Q: What does B3LYP-D4/C-PCM give for the aqueous cleavage of the Si-Ge bond of SiH2(OH)-GeH3 (a cluster model of SiGe) by OH⁻ with N(CH3)4⁺ (3 further explicit waters, etchant at 1 mol/L, its parts already together, associative path) (remark: this method missed its lab check; ωB97M-V's barriers for Ge and SiGe are far above those from measured etch rates)?
A: The Gibbs energy change at 25 °C on going from the structure at the foot of the ωB97M-V barrier to the one at its top is 63.2 kJ mol⁻¹.

Task: estimate the HSE06//r²SCAN+rVV10 result for the removal of one surface atom as SiF3(g) on F adsorbed on clean Si(111)-2×2 (adatom and rest-atom structure), 10.4 atoms/nm² (surface area of 1.53 nm² per cell) (remark: not checked against measurements; a rebuilt layer, which a real surface needn't reach; an upper bound).
Answer: energy of removal at the most favourable site found, using surface ligands where any are needed 2.90 eV

Task: estimate the rev-vdW-DF2 result for Al(CH3)2ClI* on Al/Cu-terminated θ-CuAl2(101).
Answer: shortest interfacial Cl–Al bond, adsorbate Cl to surface Al 2.45 Å, shortest interfacial I–Al bond, adsorbate I to surface Al 2.80 Å, shortest interfacial I–Cu bond, adsorbate I to surface Cu 2.95 Å, Al-C bond length of the adsorbed species 1.95 Å, Al-Cl bond length of the adsorbed species 2.30 Å and Al-I bond length of the adsorbed species 2.79 Å

Q: What does r²SCAN+rVV10 give for the reaction S-S + HBr → S-Br + H-S of one molecule with one S-S bond in GeS2 (amorphous) (at one 2.05 Å bond picked for a low transition state, with the attacked S bonded to 1 S and 1 Ge, and the leaving S to 1 S and 1 Ge at an angle of 101° to the bond, with the molecule beside it, before it reacts) (remark: a learned potential made the glass)?
A: The attacked sulfur to leaving sulfur distance is 2.04 Å, the S(attacked)–Br(molecule) distance is 3.45 Å, the d(Br_molecule–H_transferred) is 1.47 Å and the S(leaving)–H(transferred) distance is 6.21 Å.

Task: estimate the PBEsol ΔSCF on r²SCAN geometries result for the H_i–O_N center in h-boron nitride (at the measured lattice, charge 0, atom: B with 1 H at 1.19 Å, 2 N at 1.49 Å and 1 O at 1.72 Å, 1.2 Å from the defect) (remark: such values missed their lab check, which had only other elements).
Answer: binding-energy shift of the B 1s photoemission peak from its position in the defect-free material -0.24 eV

Q: What does HSE06 (partly with r²SCAN force constants) + T-matrix and Boltzmann transport give for P_O in bixbyite diindium trioxide (No. 206) (q = +3, off-site relaxation to a geometry resembling P_i + neighboring vacancy, w/o free-carrier scattering) (remark: the same calculation in r2SCAN missed its lab check on dopants that give free carriers; the defect's scattering is probably a little low)?
A: The lattice contribution to the thermal conductivity at 300 K with 1 × 10¹⁷ defects per cm³ is 12.7 W/m·K, the lattice component of the thermal conductivity at 300 K with 1 × 10¹⁸ defects per cm³ is 12.6 W/m·K, the κ_ph (T = 300 K, n_def = 1 × 10¹⁹ cm⁻³) is 11.5 W/m·K and the κ_ph (T = 300 K, N_def = 1 × 10²⁰ cm⁻³) is 7.69 W/m·K.

Task: estimate the r²SCAN on HSE06 geometries result for Sb on N's site in wurtzite AlN (P63mc) (charge -1, spin 1/2, about Cs symmetry, nucleus: Al with 4 N at 1.86 to 1.93 Å and 1 Al at 2.63 Å, 2.63 Å from the atom with the most spin, mean of 2 alike).
Answer: ²⁷Al nuclear quadrupole coupling constant (NQCC) 3.10 MHz and net spin within the atom's Voronoi cell 0.102 electrons

Q: What does PBEsol on HSE06 geometries give for Tc on Zr's site in monoclinic ZrO2 (P21/c) (charge -1, spin 1, about C1 symmetry, nucleus: Zr with 7 O at 2.06 to 2.28 Å, 3.34 Å from the atom with the most spin) (remark: hardly checked against measurements for such a metal; the isotropic part lacks core polarization)?
A: The ⁹¹Zr dipolar hyperfine term T (A∥ = a_iso + 2T) is -0.60 MHz.